formula; space group; system; functional; result
theta-Al2O3; -; +1.5% (001) biaxial strain; GGA-PBE; "longest O–X distance (X = first-shell neighbor) 2.044 angstrom; lattice strain Δd/d0 of the (001) planes -0.690 %"
In5Sb3As2; I-4m2; -0.75% biaxial strain in the (001) plane; vdW-DF2; volume per atom 37.3 Å³ per atom
HfNb5N6; R32, no. 155; -; PET-MAD-S 1.6 (machine-learned potential); volume per atom 10.8 Å³ per atom
AuCuIn2Sn4; P-3m1, no. 164; -1.6% (10-10) biaxial strain; PET-OMat-S (machine-learned potential); volume per atom 26.1 Å³ per atom